## In4Al3Sb7 (indium aluminum antimonide) [Cm], substitutional Sn on the Sb site (Sn_Sb) (site 5 of 7), 1/21 substitution
r2SCAN meta-GGA results
unit-cell edge length a: 19.73 angstrom
b: 4.505 angstrom
unit cell dimension c: 11.06 angstrom
doped-site bond distance d_avg, averaged over the 4 nearest neighbours: 2.764 angstrom
ΔV/V (per-atom volumes): -0.015 %

## Ba3ScNb2O9 (barium scandium niobium oxide) [P-3m1]
DFT (PBEsol) results
unit-cell edge length a: 5.780 angstrom
unit cell dimension c: 7.082 angstrom

## SrAg6F8 [R-3]
r2SCAN meta-GGA results
unit-cell edge length a: 9.517 angstrom
unit cell dimension c: 8.964 angstrom

## gamma-TiAl [P4/mmm], Cd substituting for Al, 1 in 16
r2SCAN meta-GGA results
unit-cell edge length a: 2.818 angstrom
unit cell dimension c: 4.078 angstrom
doped-site bond distance d_avg, averaged over the 12 nearest neighbours: 2.889 angstrom
ΔV/V (per-atom volumes): 0.865 %

## GdNbO4 [C2/c], F substituting for O (3-fold site), 1 in 16
DFT (PBEsol) results
unit-cell edge length a: 6.962 angstrom
b: 11.03 angstrom
unit cell dimension c: 5.083 angstrom
mean distance between the dopant and the closest atom: 2.111 angstrom
ΔV/V (per-atom volumes): 0.386 %

## Ba3Mn2CoO9 (barium manganese cobalt oxide) [R3m]
DFT (PBEsol) results
unit-cell edge length a: 5.582 angstrom
unit cell dimension c: 20.62 angstrom

## Pd-Ni compound Pd5Ni7, (100) slab, approximately 12 Å in thickness, {10-12}-oriented with respect to the parent hexagonal axes
DFT (PBEsol) results
unit-cell edge length a: 2.627 angstrom
b: 9.620 angstrom
average nearest-neighbor distance: 2.492 angstrom
thickness between the outermost atoms: 10.36 angstrom

## Ga3N2As [P3m1], substitutional Cd on the Ga site (Cd_Ga) (site 3 of 6), 1/18 substitution
r2SCAN meta-GGA results
unit-cell edge length a: 3.441 angstrom
unit cell dimension c: 17.37 angstrom
doped-site bond distance d_avg, averaged over the 4 nearest neighbours: 2.289 angstrom
ΔV/V (per-atom volumes): 1.253 %

## Rb4Au2SbBi [Amm2], substitutional Cd on the Au site (Cd_Au), 1/8 substitution
r2SCAN meta-GGA results
unit-cell edge length a: 6.868 angstrom
b: 11.11 angstrom
unit cell dimension c: 8.182 angstrom
doped-site bond distance d_avg, averaged over the 2 nearest neighbours: 2.850 angstrom
ΔV/V (per-atom volumes): 0.313 %

## Co-Ag-Al compound CoAgAl2 [P-3m1], substitutional Sn on the Al site (Sn_Al), 1/18 substitution
DFT (PBEsol) results
unit-cell edge length a: 2.843 angstrom
unit cell dimension c: 8.143 angstrom
doped-site bond distance d_avg, averaged over the 3 nearest neighbours: 2.529 angstrom
ΔV/V (per-atom volumes): 1.610 %

## ordered Mg0.75Hg0.25S [P-43m]
r2SCAN meta-GGA results
unit-cell edge length a: 5.724 angstrom

## Li4Mn2Br7Cl [Imm2], far configuration
HSE06 hybrid DFT results
unit-cell edge length a: 7.722 angstrom
b: 15.42 angstrom
unit cell dimension c: 11.08 angstrom
shortest Cl–Cl distance: 6.753 angstrom